r2SCAN+rVV10 run on bare (111) face of copper, reaction [CH3S]* + Ru(EtCp)2 → EtCp* + [CH3S]Ru(EtCp)* (Ru(EtCp)2 = bis(ethylcyclopentadienyl)ruthenium) at a full inhibitor layer of methanethiol (bound by MeSH → CH3S* + ½ H2; 6.1 per nm²), 1.48 nm² cell (remark: not checked against measurements; a product has no bond to the surface, and might desorb; the separated products may be too high) finished: overall energy change of reaction from isolated reactants to isolated products = 3.47 eV
RPBE//r2SCAN+rVV10 run on δ-ZnCl₂(100) surface, reaction Zn* + 2 Cl* → Zn vacancy + ZnCl2(g) at a top Zn atom (originally bonded to 4 Cl), 1.82 nm² cell (remark: not checked against measurements) finished: energy to desorb the etch product = 1.17 eV
RPBE on rescaled PBEsol geometries run on titanium nitride in Fm-3m, step running along the [011] direction on the (100) facet, unreconstructed, one layer high (remark: the same calculation in r2SCAN+rVV10 missed its lab check) finished: step energy anisotropy β(this step)/β(step ∥ [010]) = 1.50, isolated-step energy per unit length (extrapolated from terrace widths of 4.5 to 13.4 Å) = 272.0 meV/Å
RPBE ΔSCF on r2SCAN+rVV10 geometries run on (110) surface of molybdenum with a 2×1 superstructure of oxygen in threefold hollows at half-monolayer coverage, C atom (bonded to 3 H and C) of intact adsorbed RuCpEt(CO)2, coverage 0.89 per nm² (remark: its lab check passed, but had no case like this) finished: C 1s core-level binding energy (CLBE, Fermi-level reference, aligned to one measured peak) = 284.36 eV
DFT (r2SCAN) run on the Σ19 (532)[-111] symmetric tilt grain boundary in fcc Au finished: radius of the largest sphere that contains no nucleus = 2.35 angstrom
r2SCAN+rVV10 run on MeOH adsorbed on Si(111), with one H on each top Si atom, coverage 0.87 per nm², intact finished: Bader charge on the adsorbate (net, positive for electron loss) = -0.02 e, ΔE_vac on adsorption = -0.06 eV
r2SCAN with a full core hole run on low-density a-InGaZnO₄ (ρ = 4.75 g/cm³), O atom (neighbours Ga at 1.85 Å (which has 4 O), Zn at 1.96 Å (4 O), In at 2.04 Å (5 O)), defect-free, quenched sample 4, 1 eV broadening, energy scale calibrated to ZnO's measured peak (remark: such values missed their lab check; a learned potential made the glass) finished: O K-edge absorption onset at a cross section of 0.25 Mb = 531.48 eV, center of mass of the O K-edge XAS spectrum between 528 and 548 eV = 538.38 eV, X-ray absorption peak energy Ep (O K edge, 1st of 2 peaks) = 535.2 eV, O K-edge absorption peak energy (2nd of 2 peaks) = 539.3 eV
rev-vdW-DF2//r2SCAN+rVV10 run on initially unpassivated, dimerized germanium (100) in the buckled p(2×2) structure, after adsorbing 3.1 nitrogen atoms per nm², removal of one surface atom as Ge(g), 1.28 nm² cell (remark: not checked against measurements; a rebuilt layer, which a real surface needn't reach; an upper bound) finished: E_rem, lowest value among the sites found, any ligands sourced from the surface = 4.56 eV
harmonic transition-state theory on RPBE//rev-vdW-DF2 run on fragmentation of surface-bound Al(CH₃CH(CH₂)CH₃)2F into the adsorbates Al(CH₃CH(CH₂)CH₃)F and CH₃CH(CH₂)CH₃ on γ-TiAl(110) terminated by aluminum finished: 200 °C forward rate constant, log10(k/s⁻¹) = 11.7, 300 °C forward rate constant, log10(k/s⁻¹) = 11.8, 400 °C forward rate constant, log10(k/s⁻¹) = 12.0, log10 of the site-normalized backward rate constant in s⁻¹ at unit coverages, 300 °C = 8.6, common logarithm of the reaction probability per molecule striking the surface from the gas at 300 °C = -4.3
DFT (r2SCAN) run on nitrogen incorporated in place of oxygen in an amorphous In-Zn-O network (In-to-Zn ratio of 5 to 1), at an O site originally bonded to In at 2.06 Å, In at 2.13 Å, In at 2.24 Å (remark: a learned potential made the glass; not checked against measurements, and a related check on crystals missed; one site in one model; in a larger cell the conduction band may take its electrons) finished: reaction energy Er for occupying the vacant O site from ½N₂ (charge state going from 0 to -1, electron chemical potential at the CBM, negative if downhill) = 1.41 eV
ωB97M-V//ωB97X-D3(BJ) run on gas-phase dissociation SiMe(NEt2)⁺ → SiMe⁺ + NEt2 (remark: not checked against measurements) finished: E_diss at 0 K = 3.36 eV
DFT (r2SCAN) run on nickel monoaluminide in Pm-3m, free-standing (111) slab, 3.06 nm thick,, 37 atomic layers, both faces Al-terminated, 300 K, current along [10-1] (remark: not checked against measurements) finished: Sharvin conductance per unit width = 28.1 G₀/nm, Sharvin conductance per unit cross section GSh/A = 0.712 ×10¹⁵ S/m², (G_bal/A)/(G_bal/A)_bulk = 0.692, conductivity normalised by its bulk value at the same constant τ = 0.595
DFT (r2SCAN) run on Al₀.₆₇Sc₀.₃₃N, layered hexagonal, buckling suppressed by constraint, Ga dopant on 8.33% of cation sites, stress-free, one quasi-random Al28Sc16Ga4N48 cell (remark: not checked against measurements) finished: total energy relative to the wurtzite structure = 105.3 meV per formula unit
r2SCAN+rVV10 run on calcium and titanium co-doped zinc blende GaN, 25 at.% Ca and 25 at.% Ti on the cation sublattice, stress-free, one quasi-random Ga24Ca12Ti12N48 cell (remark: not checked against measurements) finished: cell length a = 4.697 angstrom
ωB97M-V/SMD//B3LYP-D4 run on the second transition state in the aqueous cleavage of the Si-O bond of Si(OSiH3)2(OH)-OH (a cluster model of SiO2) by HF2⁻, 3 further explicit waters, etchant at 1 mol/L, associative path; at this point: 2 H transfers finished: Wiberg bond order between the central Si and the leaving O = 0.52, intrinsic atomic orbital partial charge on the central silicon atom = 1.90 e, IAO-derived partial atomic charge on the O being displaced = -0.82 e
DFT (r2SCAN) run on 1.0×10²¹ cm⁻³ As-doped SiC (polytype 4H, P63mc, Si-site dopant fraction 2.08%), periodic array of neutral dopants, site beside 4 C (quasi-cubic), at the undoped r2SCAN lattice, site symmetry 3m, no spin-orbit coupling (remark: not checked against measurements; another form is close in energy, and other methods may prefer it) finished: zone-folding-corrected Fermi velocity ratio vF(doped)/vF(undoped band) = 0.95, unfolded-band spectral weight at kF = 96 %, As-projected weight of the band at EF = 6.7 %, host band weight on the substitution site before doping (at the Fermi surface) = 1.2 %